First-principles data

1. Er-doped rutile TiO$_{2}$ with 2 Er replacing Ti and 1 O vacancy per 16 formula units, stress-free P1 cell, most stable atomic arrangement found, axes from the ideal rutile unit cell (a ≤ b): DFT-PBEsol (remark: not checked against measurements; the rutile cell can't hold a distortion that may lower it; the cell is polar, so this may be a frozen ferroelectric's response; undoped rutile TiO2 comes out much too soft; includes local shifts around the defects) ionic polarization P$_{ion}$ (nominal charges) 12.6 μC cm⁻²
2. SrTiO$_{3}$ perovskite (1 In replacing Ti, 1 H interstitial, 8-f.u. cell), most stable configuration found, fully relaxed, P1 symmetry, pseudocubic a ≤ b ≤ c: DFT (LDA) (remark: not checked against measurements; the cell is polar, so this may be a frozen ferroelectric's response; omits the quantum motion that keeps real SrTiO3 non-polar; includes local shifts around the defects) ionic polarization P$_{ion}$ (nominal charges) 13.0 μC cm⁻²